At the AM05 level, a (010) slab of Zr3C2O in C2/m, monoclinic (slab thickness = 14.7 Å) shows a work function of 2.3 eV. According to HSE06, the (100) surface of ScFeSi in I4/mmm (3.8 Å film) (remark: doubtful) has a work function of 3.6 eV. At the r²SCAN+rVV10 level, Sc at the Mo position (Sc_Mo) (site 4 of 5) in a sheet of Mo5Se8Te2 (x_Sc = 20%) shows a work function of 5.4 eV. At the r2SCAN level, an ultrathin sheet of Hf2SeTe3 in Pm, monoclinic (3 monolayers) shows a work function of 4.9 eV. At the PBEsol level, a slab model of the (100) surface of ScPd7Ge2 (roughly 8 angstroms thick, using the ordered phase's crystallographic axes) shows a work function of 4.6 eV. According to r²SCAN+rVV10, an ultrathin sheet of TaFeTe2 in P3m1, trigonal (2 monolayers) has a work function of 4.4 eV. At the LDA level, a (11-20) slab of LaPdGaAl in R3m, rhombohedral (slab thickness = 6.4 Å) shows a work function of 4.1 eV. At the PBEsol level, a neutral Se vacancy in a sheet of Hf3Se2 (20-atom cell) (remark: doubtful) shows a work function of 3.9 eV. At the WC level, the (110) surface of TiVZn4 in P4/mmm (9.6 Å film) (remark: doubtful) shows a work function of 3.5 eV. According to MS-PBEl, a (11-20) slab of YPt2Al in R-3m, rhombohedral (slab thickness = 6.5 Å) has a work function of 4.0 eV. At the LDA level, a (110) slab of Sc8C2O in C2/m, monoclinic (slab thickness = 16.8 Å) shows a work function of 3.1 eV. According to r2SCAN, the (100) surface of Y2Ni2Ga in Immm (8.3 Å film) has a work function of 3.5 eV.